First-principles data

Nb2TiC3 (C2/m) by optPBE-vdW -> density of states within about 0.4 eV of the Fermi level 0.347 states/eV per atom